DFT results

B2GP-PLYP-D3(BJ)//ωB97X-D3(BJ) gives dissociative ionization of gaseous GeOCl2 into GeOCl + Cl⁺ + 2 e⁻ by electron impact (remark: not checked against measurements) a thermodynamic energy threshold E_thr at 0 K of 16.40 eV.
r2SCAN-D4//ωB97X-D3(BJ) predicts that the gas-phase EI fragmentation SiF3(OCH2CF3) + e⁻ → [OCH2CF3]⁺ (rearrangement ion) + SiF3 + 2e⁻ (remark: not checked against measurements) has a thermodynamic energy threshold E_thr at 0 K of 13.00 eV.
B2GP-PLYP-D3(BJ)//ωB97X-D3(BJ) predicts that the gas-phase dissociative ionization e⁻ + GaMe2(acac) → GaMe2⁺ + acac + 2 e⁻ (acac: acetylacetonato) (remark: not checked against measurements) has a thermodynamic energy threshold E_thr at 0 K of 10.74 eV.
PBE0-D3(BJ)//ωB97X-D3(BJ) predicts that the gas-phase dissociative electron attachment e⁻ + Ga(EtCp) → Ga⁻ + EtCp (remark: not checked against measurements; an atom's spin-orbit lowering may be too small) has a thermodynamic energy threshold E_thr at 0 K of 3.16 eV.
PBE0-D3(BJ)//ωB97X-D3(BJ) gives the gas-phase dissociative electron attachment e⁻ + Hf(OiPr) → Hf + OiPr⁻ (remark: not checked against measurements; an atom's spin-orbit lowering may be too small) a thermodynamic energy threshold E_thr at 0 K of 3.56 eV.
ωB97M-V//ωB97X-D3(BJ) gives the SiCl3CH2SiCl2 + Cl⁻ channel of DEA to gaseous CH2(SiCl3)2 (parent molecule: bis(trichlorosilyl)methane) (remark: not checked against measurements) a thermodynamic energy threshold E_thr at 0 K of 1.27 eV.
PBE0-D3(BJ)//ωB97X-D3(BJ) gives the gas-phase dissociative electron attachment e⁻ + SO(OH)2 → S(OH)2 + O⁻ (parent molecule: sulfurous acid) (remark: not checked against measurements) a thermodynamic energy threshold E_thr at 0 K of 3.55 eV.
B2GP-PLYP-D3(BJ)//ωB97X-D3(BJ) predicts that the gas-phase dissociative electron attachment e⁻ + c-C4F8 → c-C4F7 + F⁻ (parent molecule: octafluorocyclobutane) (remark: not checked against measurements) has a thermodynamic energy threshold E_thr at 0 K of 1.42 eV.
CCSD(T)//ωB97X-D3(BJ) predicts that the Zn(GeH3) + Cl⁻ channel of DEA to gaseous Zn(GeH3)Cl (remark: not checked against measurements) has a thermodynamic energy threshold E_thr at 0 K of 1.08 eV.
B2GP-PLYP-D3(BJ)//ωB97X-D3(BJ) gives the gas-phase dissociative electron attachment e⁻ + Ga(OMe) → Ga + OCH3⁻ (remark: not checked against measurements) a thermodynamic energy threshold E_thr at 0 K of 2.65 eV.
ωB97M-V//ωB97X-D3(BJ) predicts that the gas-phase dissociative electron attachment e⁻ + ZrCpCl2 → ZrCpCl⁻ + Cl (remark: not checked against measurements; a ground state's spin is unsure) has a thermodynamic energy threshold E_thr at 0 K of 4.49 eV.
ωB97M-V//ωB97X-D3(BJ) predicts that the gas-phase dissociative ionization e⁻ + As(NH2) → As + NH2⁺ + 2 e⁻ (remark: not checked against measurements; a ground state's spin is unsure) has a thermodynamic energy threshold E_thr at 0 K of 13.75 eV.
r2SCAN-D4//ωB97X-D3(BJ) predicts that dissociative electron attachment to gas-phase IrCl(OH) yielding Ir(OH)⁻ + Cl (remark: not checked against measurements; a ground state's spin is unsure) has a thermodynamic energy threshold E_thr at 0 K of 2.89 eV.
CCSD(T)//ωB97X-D3(BJ) predicts that the gas-phase dissociative electron attachment e⁻ + α-terpinene → C10H15 (SMILES C[C](C)C1=CC=C(C)CC1) + H⁻ (parent molecule: 1-isopropyl-4-methyl-1,3-cyclohexadiene) (remark: not checked against measurements) has a thermodynamic energy threshold E_thr at 0 K of 2.63 eV.
r2SCAN-D4//ωB97X-D3(BJ) predicts that the gas-phase ion-pair formation e⁻ + SiMe3(OMe) → SiMe3⁺ + OCH3⁻ + e⁻ (remark: not checked against measurements) has a thermodynamic energy threshold E_thr at 0 K of 9.61 eV.
ωB97M-V//ωB97X-D3(BJ) gives the gas-phase dissociative ionization e⁻ + Mg(NEtMe)(OH) → Mg(NEtMe) + OH⁺ + 2 e⁻ (remark: not checked against measurements) a thermodynamic energy threshold E_thr at 0 K of 17.73 eV.